Calculated properties

Q: What does rev-vdW-DF2 give for Sc substituting for one Si atom 2.1 Å beneath the Ru/Si-terminated (110) surface of CsCl-type RuSi?
A: The height h of Sc above the top atoms of the bare surface is -2.09 Å, the shift of Sc from its lattice site is 0.01 Å, the Sc–Ru NN distance is 2.57 Å, the Sc–Si NN distance is 2.90 Å, the Bader charge on Sc is 1.35 e and the max. host atom displacement is 0.15 Å.

Task: estimate the rev-vdW-DF2 result for Sc_Ni in NiSi(010) (Ni/Si-terminated, site depth 3.3 Å) (axes b < a < c) (remark: metastable, as a structure with a displaced host atom lies over 1 eV lower).
Answer: height h of Sc above the top atoms of the bare surface -3.06 Å, shift of Sc from its lattice site 0.44 Å, Sc–Si NN distance 2.53 Å, Sc–Ni NN distance 2.62 Å, Bader charge on Sc 1.29 e and max. host atom displacement 0.57 Å